Simulation summary

| formula | symmetry | system | functional | lowest zone-centre optic mode frequency (negative when imaginary) [cm-1] |
|---|---|---|---|---|
| Mg2Cd3Se3Te2 | R3m | -2.4% uniaxial strain along [0001] | r2SCAN | 22.34 |